DFT results

r2SCAN meta-GGA run on amorphous In-Ga oxide (In:Ga = 1:2), Ga atom (bonded to 4 O; 3.12 Å from the defect) at an O vacancy holding one H (charge -1; as H on metal; the missing O was bonded to 2 In and 1 Ga; nearest metals In at 1.6 Å, Ga at 1.8 Å, In at 2.5 Å, Ga at 3.1 Å and Ga at 3.3 Å) (remark: not checked against measurements; a learned potential made the glass; metals trap two of the electrons, and in HSE06 such forms are almost never as stable as charge +1; without the cell's charged background, about 0.2 eV higher per unit of positive charge; with the core hole its sign may differ) finished: initial-state gallium 1s core-electron binding energy minus its mean value in the film without defects = -0.12 eV, initial-state Ga 1s core-level shift (CLS) from the same atom's binding energy in the pristine structure = 0.03 eV
r2SCAN meta-GGA run on amorphous Ga-Zn oxide (Ga:Zn = 2:1), Ga atom (bonded to 4 O; 3.99 Å from the defect) at an O vacancy (charge 0; the missing O was bonded to 2 Ga and 1 Zn; nearest metals Ga at 1.5 Å, Ga at 1.6 Å, Zn at 3.3 Å, Ga at 3.3 Å and Ga at 3.5 Å) (remark: not checked against measurements; a learned potential made the glass; with the core hole its sign may differ) finished: initial-state gallium 1s core-electron binding energy minus its mean value in the film without defects = 0.10 eV, initial-state Ga 1s core-level shift (CLS) from the same atom's binding energy in the pristine structure = 0.32 eV
r2SCAN meta-GGA run on amorphous indium gallium zinc oxide with an atomic ratio of In:Ga:Zn = 1:4:1, Ga atom (bonded to 5 O; 3.36 Å from the defect) at an O vacancy holding one H (charge -1; as H on metal; the missing O was bonded to 1 In, 2 Ga and 1 Zn; nearest metals Ga at 1.7 Å, Zn at 2.1 Å, In at 2.3 Å, Ga at 2.6 Å and Ga at 3.4 Å) (remark: not checked against measurements; a learned potential made the glass; metals trap two of the electrons, and in HSE06 such forms are almost never as stable as charge +1; includes a lasting rearrangement of the glass; without the cell's charged background, about 0.2 eV higher per unit of positive charge; with the core hole its sign may differ) finished: initial-state gallium 1s core-electron binding energy minus its mean value in the film without defects = -0.44 eV, initial-state Ga 1s core-level shift (CLS) from the same atom's binding energy in the pristine structure = -0.15 eV
r2SCAN meta-GGA run on amorphous indium gallium zinc oxide with an atomic ratio of In:Ga:Zn = 3:2:1, Ga atom (bonded to 4 O; 3.47 Å from the defect) at an O vacancy (charge 0; the missing O was bonded to 3 In; nearest metals In at 1.7 Å, In at 2.0 Å, In at 2.3 Å, Ga at 3.0 Å and Ga at 3.5 Å) (remark: not checked against measurements; a learned potential made the glass; with the core hole its sign may differ) finished: initial-state gallium 1s core-electron binding energy minus its mean value in the film without defects = -0.20 eV, initial-state Ga 1s core-level shift (CLS) from the same atom's binding energy in the pristine structure = 0.07 eV
r2SCAN meta-GGA run on amorphous Ga-Zn-O with Ga:Zn = 5:1, Ga atom (bonded to 4 O; 3.58 Å from the defect) at an O vacancy holding one H (charge -1; as H on metal; the missing O was bonded to 3 Ga and 1 Zn; nearest metals Ga at 1.6 Å, Ga at 1.7 Å, Ga at 2.3 Å, Zn at 2.6 Å and Ga at 3.4 Å) (remark: not checked against measurements; a learned potential made the glass; metals trap two of the electrons; without the cell's charged background, about 0.2 eV higher per unit of positive charge; with the core hole its sign may differ) finished: initial-state gallium 1s core-electron binding energy minus its mean value in the film without defects = 0.22 eV, initial-state Ga 1s core-level shift (CLS) from the same atom's binding energy in the pristine structure = 0.03 eV
r2SCAN meta-GGA run on amorphous Ga2O3, Ga atom (neighbours O at 1.93, 1.96, 1.96, 2.01 and 2.23 Å; H at 1.64 Å; nearest metal Ga at 2.90 Å; 1.64 Å from the defect) at interstitial H (charge -1; as H on metal; nearest metals Ga at 1.6 Å, Ga at 2.0 Å, Ga at 2.7 Å, Ga at 2.9 Å and Ga at 2.9 Å) (remark: not checked against measurements; a learned potential made the glass; usually not the lowest form at this charge; without the cell's charged background, about 0.2 eV higher per unit of positive charge; with the core hole its sign may differ) finished: initial-state gallium 1s core-electron binding energy minus its mean value in the film without defects = -0.41 eV, initial-state Ga 1s core-level shift (CLS) from the same atom's binding energy in the pristine structure = -0.58 eV
r2SCAN meta-GGA run on amorphous In-Ga-Zn oxide (In:Ga:Zn = 1:1:4), Ga atom (bonded to 4 O; 3.49 Å from the defect) at an O vacancy (charge 0; the missing O was bonded to 3 Zn; nearest metals Zn at 1.6 Å, Zn at 1.7 Å, Zn at 2.1 Å, Zn at 3.0 Å and Zn at 3.0 Å) (remark: not checked against measurements; a learned potential made the glass; with the core hole its sign may differ) finished: initial-state gallium 1s core-electron binding energy minus its mean value in the film without defects = -0.23 eV, initial-state Ga 1s core-level shift (CLS) from the same atom's binding energy in the pristine structure = 0.04 eV
r2SCAN meta-GGA run on amorphous Ga-Zn-O with Ga:Zn = 1:1, Ga atom (bonded to 4 O; 3.50 Å from the defect) at an O vacancy (charge +2; the missing O was bonded to 2 Ga and 1 Zn; nearest metals Zn at 2.0 Å, Ga at 2.2 Å, Ga at 2.9 Å, Zn at 3.3 Å and Ga at 3.5 Å) (remark: not checked against measurements; a learned potential made the glass; without the cell's charged background, about 0.2 eV higher per unit of positive charge; with the core hole its sign may differ) finished: initial-state gallium 1s core-electron binding energy minus its mean value in the film without defects = 0.40 eV, initial-state Ga 1s core-level shift (CLS) from the same atom's binding energy in the pristine structure = 0.20 eV
r2SCAN meta-GGA run on amorphous In-Ga-Zn oxide (In:Ga:Zn = 2:3:1), Ga atom (bonded to 4 O; 2.44 Å from the defect) at interstitial H (charge +1; as a hydroxyl; nearest metals Ga at 2.4 Å, Ga at 2.5 Å, Ga at 2.6 Å, In at 2.8 Å and Zn at 2.8 Å) (remark: not checked against measurements; a learned potential made the glass; without the cell's charged background, about 0.2 eV higher per unit of positive charge; with the core hole its sign may differ) finished: initial-state gallium 1s core-electron binding energy minus its mean value in the film without defects = 0.10 eV, initial-state Ga 1s core-level shift (CLS) from the same atom's binding energy in the pristine structure = 0.30 eV
r2SCAN meta-GGA run on amorphous In-Ga-Zn oxide (In:Ga:Zn = 2:1:1), Ga atom (bonded to 4 O; 3.54 Å from the defect) at an O vacancy with one H 3.4 Å away (charge -1; as H on metal; the missing O was bonded to 3 In and 1 Zn; the metals nearest to the vacant site are Ga at 1.6 Å, In at 1.7 Å, In at 2.4 Å, Zn at 3.0 Å and In at 3.6 Å) (remark: not checked against measurements; a learned potential made the glass; metals trap two of the electrons, and in HSE06 such forms are almost never as stable as charge +1; without the cell's charged background, about 0.2 eV higher per unit of positive charge; with the core hole its sign may differ) finished: initial-state gallium 1s core-electron binding energy minus its mean value in the film without defects = -0.40 eV, initial-state Ga 1s core-level shift (CLS) from the same atom's binding energy in the pristine structure = 0.00 eV
r2SCAN meta-GGA run on amorphous In-Ga oxide (In:Ga = 1:5), Ga atom (bonded to 4 O; to 5 O without the defect; 2.15 Å from the defect) at an O vacancy holding one H (charge +1; as H on metal; the missing O was bonded to 3 Ga; nearest metals Ga at 1.8 Å, Ga at 2.0 Å, Ga at 2.1 Å, Ga at 3.1 Å and Ga at 3.6 Å) (remark: not checked against measurements; a learned potential made the glass; without the cell's charged background, about 0.2 eV higher per unit of positive charge; with the core hole its sign may differ) finished: initial-state gallium 1s core-electron binding energy minus its mean value in the film without defects = 0.06 eV, initial-state Ga 1s core-level shift (CLS) from the same atom's binding energy in the pristine structure = -0.07 eV
r2SCAN meta-GGA run on amorphous indium gallium zinc oxide with an atomic ratio of In:Ga:Zn = 3:1:2, Ga atom (bonded to 5 O; to 4 O without the defect; 2.88 Å from the defect) at interstitial H (charge -1; as a hydroxyl; nearest metals Zn at 2.4 Å, Zn at 2.5 Å, Ga at 2.9 Å, Ga at 3.2 Å and In at 3.3 Å) (remark: not checked against measurements; a learned potential made the glass; it may ionize in a larger cell; metals trap two of the electrons, and in HSE06 such forms are almost never as stable as charge +1; includes a lasting rearrangement of the glass; without the cell's charged background, about 0.2 eV higher per unit of positive charge; with the core hole its sign may differ) finished: initial-state gallium 1s core-electron binding energy minus its mean value in the film without defects = -0.66 eV, initial-state Ga 1s core-level shift (CLS) from the same atom's binding energy in the pristine structure = -0.46 eV
r2SCAN meta-GGA run on amorphous indium gallium zinc oxide with an atomic ratio of In:Ga:Zn = 2:1:2, Ga atom (bonded to 4 O; 3.60 Å from the defect) at an O vacancy with one H 2.3 Å away (charge -1; as H on metal; the missing O was bonded to 2 In and 1 Zn; the metals nearest to the vacant site are In at 1.6 Å, In at 1.8 Å, Zn at 2.3 Å, Zn at 2.8 Å and Zn at 3.3 Å) (remark: not checked against measurements; a learned potential made the glass; metals trap two of the electrons, and in HSE06 such forms are almost never as stable as charge +1; without the cell's charged background, about 0.2 eV higher per unit of positive charge; with the core hole its sign may differ) finished: initial-state gallium 1s core-electron binding energy minus its mean value in the film without defects = 0.01 eV, initial-state Ga 1s core-level shift (CLS) from the same atom's binding energy in the pristine structure = -0.07 eV
r2SCAN meta-GGA run on amorphous Ga-Zn oxide (Ga:Zn = 1:5), Ga atom (neighbours O at 1.76, 1.78 and 1.80 Å; nearest metal Zn at 3.00 Å; 2.09 Å from the defect) at an O vacancy (charge +2; the missing O was bonded to 2 Ga and 1 Zn; nearest metals Ga at 2.1 Å, Zn at 2.6 Å, Zn at 3.0 Å, Ga at 3.3 Å and Zn at 3.4 Å) (remark: not checked against measurements; a learned potential made the glass; without the cell's charged background, about 0.2 eV higher per unit of positive charge; with the core hole its sign may differ) finished: initial-state gallium 1s core-electron binding energy minus its mean value in the film without defects = 1.21 eV, initial-state Ga 1s core-level shift (CLS) from the same atom's binding energy in the pristine structure = 1.41 eV
r2SCAN meta-GGA run on amorphous In-Ga-Zn oxide (In:Ga:Zn = 4:1:1), Ga atom (bonded to 4 O; 3.99 Å from the defect) at an O vacancy holding two H (charge +2; as one H on metal and a hydroxyl; the missing O was bonded to 4 In; nearest metals In at 2.1 Å, In at 2.3 Å, In at 2.5 Å, In at 2.6 Å and Ga at 3.3 Å) (remark: not checked against measurements; a learned potential made the glass; without the cell's charged background, about 0.2 eV higher per unit of positive charge; with the core hole its sign may differ) finished: initial-state gallium 1s core-electron binding energy minus its mean value in the film without defects = -0.05 eV, initial-state Ga 1s core-level shift (CLS) from the same atom's binding energy in the pristine structure = 0.07 eV
r2SCAN meta-GGA run on amorphous In-Ga-O with In:Ga = 2:1, Ga atom (bonded to 4 O; 3.38 Å from the defect) at interstitial H (charge +1; as a hydroxyl; nearest metals In at 2.4 Å, In at 2.4 Å, In at 3.0 Å, Ga at 3.1 Å and Ga at 3.1 Å) (remark: not checked against measurements; a learned potential made the glass; without the cell's charged background, about 0.2 eV higher per unit of positive charge; with the core hole its sign may differ) finished: initial-state gallium 1s core-electron binding energy minus its mean value in the film without defects = 0.22 eV, initial-state Ga 1s core-level shift (CLS) from the same atom's binding energy in the pristine structure = -0.28 eV
r2SCAN meta-GGA run on amorphous indium gallium zinc oxide with an atomic ratio of In:Ga:Zn = 1:2:1, Ga atom (bonded to 4 O; 2.94 Å from the defect) at an O vacancy holding two H (charge +2; as one H on metal and a hydroxyl; the missing O was bonded to 2 Ga and 1 Zn; nearest metals Ga at 1.7 Å, Zn at 2.1 Å, Ga at 2.9 Å, Ga at 3.1 Å and Zn at 3.3 Å) (remark: not checked against measurements; a learned potential made the glass; includes a lasting rearrangement of the glass; without the cell's charged background, about 0.2 eV higher per unit of positive charge; with the core hole its sign may differ) finished: initial-state gallium 1s core-electron binding energy minus its mean value in the film without defects = 0.81 eV, initial-state Ga 1s core-level shift (CLS) from the same atom's binding energy in the pristine structure = 0.81 eV